First-principles data

BaHCl (P4/nmm) | derived from G0W0 with the Bethe-Salpeter equation (from r2SCAN) | calculated absolute difference between the optical band gap and 3.9 eV: 1.34 eV
KLaTi2O6 (P4/mmm) | derived from G0W0 with the Bethe-Salpeter equation (from r2SCAN) | calculated absolute difference between the optical band gap and 3.9 eV: 0.62 eV
BaN2H4 (C2/m) | derived from G0W0 with the Bethe-Salpeter equation (from r2SCAN) | calculated absolute difference between the optical band gap and 3.9 eV: 0.18 eV
SrLi4P2 (R-3m) | derived from G0W0 with the Wannier-Mott model (from r2SCAN) | calculated absolute difference between the optical band gap and 3.9 eV: 1.85 eV
Li3AlP2 (Ibam) | derived from G0W0 with the Wannier-Mott model (from r2SCAN) | calculated absolute difference between the optical band gap and 3.9 eV: 1.33 eV
perovskite CaCsH3 (Pm-3m) | derived from G0W0 with the Bethe-Salpeter equation (from r2SCAN) | calculated absolute difference between the optical band gap and 3.9 eV: 1.39 eV
AcRbS2 (R-3m) | derived from G0W0 with the Bethe-Salpeter equation (from r2SCAN) | calculated absolute difference between the optical band gap and 3.9 eV: 0.11 eV